Computed values

the reaction Al(C2H5)* + H* → Al* + C2H6* on Al-terminated NiAl(100); rev-vdW-DF2 (remark: this method puts whole depositions too far uphill); ΔE_rxn (species adsorbed separately): 0.34 eV
the reaction CH3OH* → CH2OH* + H* on Ir(211) precovered with 1.8 CH2CHCH2 per nm², 1.09 nm² cell; r²SCAN+rVV10//rev-vdW-DF2 (remark: not checked against measurements); ΔE_rxn (species adsorbed separately): -0.91 eV